Q: What does HSE06 give for a neutral indium monovacancy (V$_{\mathrm{In}}$) (site 1 of 2) in NaIn$_{2}$BiI$_{6}$ (R3, no. 146) (periodic cell with 30 atoms)?
A: The mean radial displacement of the defect's first coordination shell (positive outward) is -0.063 Å and the maximum atomic displacement in the host lattice is 0.629 Å.

Task: estimate the PBEsol result for Cl substituting for Se (site 2 of 2) in Zn4SSeTe2 (R3m) (1 in 6).
Answer: calculated largest gap near E$_{F}$ 0.237 eV and calculated HOMO-LUMO gap 0.000 eV

Task: estimate the r2SCAN result for a neutral H interstitial in ScIrAu2 (P4/mmm) (32-atom cell, from the pure elements).
Answer: energy of formation 0.78 eV

Task: estimate the EAM (force field) result for Ta$_{3}$Mo$_{8}$ (C2/m, no. 12).
Answer: lowest q = 0 optical phonon frequency ν$_{opt}$ (minus sign if imaginary) 112.7 cm^-1

Task: estimate the BEEF-vdW result for a (10-10) film of VNi3 (about 8 Å thick, with Co for the outermost Ni) (remark: doubtful).
Answer: workfunction 4.93 eV

Task: estimate the r2SCAN result for a (1 1 0)-oriented surface of Fe$_{2}$CoPt$_{3}$ (P2/m, no. 10) (9.2 Å thin film).
Answer: magnetic moment 1.67 Bohr magnetons per atom

Task: estimate the PBEsol result for a (1 0 0)-oriented surface of Ta$_{4}$Ir (I4/m, no. 87) (10.7 Å thin film).
Answer: surface energy per unit area 2.98 J/m²

Q: What does HISS give for a neutral cobalt monovacancy (V$_{\mathrm{Co}}$) in ScCoP (Pnma, no. 62) (periodic cell with 24 atoms)?
A: The mean density of states in a window of roughly ±0.4 eV centred on E$_{F}$ is 0.128 states/eV per atom, the near-E$_{F}$ spin polarization is -46.86 %, the net spin magnetic moment per cell is 6.952 μ_B and the largest on-site spin moment is 1.506 μ_B.

Q: What does PBEsol+DMFT give for silicon replacing gallium (Si$_{\mathrm{Ga}}$) in Cr$_{6}$GaAs (Pm$\bar{3}$, no. 200) (1 in every 4 substituted)?
A: The highest long-lived on-site d-electron moment in the paramagnetic (PM) phase is 0.193 μ_B and the largest equal-time local magnetic moment of any d shell is 1.972 μ_B.

Q: What does SevenNet-0 (machine-learned potential) give for ScAlInGaO$_{6}$ (R3, no. 146)?
A: The elastic Debye temperature θ$_{D}$ is 566.2 K.

Task: estimate the rev-vdW-DF2 result for a (11$\bar{2}$0)-oriented surface of HfTiAsP (P$\bar{3}$m1, no. 164) (5.4 Å thin film) (remark: doubtful: it includes the strain energy of another functional's geometry).
Answer: surface energy per unit area 1.94 J/m²

Task: estimate the PBEsol result for a (1 0 1)-oriented surface of La$_{4}$PdZn (P4/mcc, no. 124) (4.7 Å thin film).
Answer: surface energy per unit area 0.87 J/m²

Q: What does HLE16 give for the (010) surface of Cd3ZnS3Se (Cm) (10.2 Å film)?
A: The E$_{vac}$ − E$_{CBM}$ is 4.54 eV.

Task: estimate the MACE-MPA-0 (machine-learned potential) result for a neutral oxygen interstitial (O$_{\mathrm{i}}$) in NbPt$_{8}$ (I4/mmm, no. 139) (27-atom host supercell, Pt-rich regime).
Answer: energy of formation 1.34 eV

Task: estimate the LDA result for cadmium replacing tantalum (Cd$_{\mathrm{Ta}}$) (site 1 of 2) in 6R-tantalum diselenide (1 in every 8 substituted) (remark: doubtful: the cells may differ in a second way, such as a distortion that only some of them made, so their differences needn't come from the stated change).
Answer: mean density of states in a window of roughly ±0.4 eV centred on E$_{F}$ 0.497 states/eV per atom

Task: estimate the r2SCAN result for a (0 0 1)-oriented surface of manganese disilicide (MnSi$_{2}$) (I4/mmm, no. 139) (14.6 Å thin film).
Answer: magnetic moment 0.55 Bohr magnetons per atom